Calculated properties

With DFT-PBEsol, we obtain for BaCaPb₂O₆ (space group P4/mmm, no. 123) a ΔEf of -1.7 eV per atom.
With DFT-PBEsol, we obtain for Bi₄O₃S₃ (space group P2/m, no. 10) a ΔEf of -0.6 eV per atom.
With DFT-r2SCAN, we obtain for LuSi (space group Cmcm, no. 63) a ΔEf of -0.9 eV per atom.
Calculations on Hf₂TaNb₂C₅ (space group C2/m, no. 12) with vdW-DF-cx (remark: doubtful: it includes the strain energy of another functional's geometry) yield a ΔEf of -0.9 eV per atom.